Formula & Symmetry & Functional & Imaginary part of the dielectric constant due to interband transitions at 0.5 eV & Imaginary part of the dielectric constant due to interband transitions at 0.75 eV & Imaginary part of the dielectric constant due to interband transitions at 1 eV & Imaginary part of the dielectric constant due to interband transitions at 1.25 eV & Imaginary part of the dielectric constant due to interband transitions at 1.5 eV & Imaginary part of the dielectric constant due to interband transitions at 2 eV \\
\hline
Fe₄GaIr₂Si & P4̄m2 & r2SCAN & 33 & 18 & 19 & 19 & 20 & 31 \\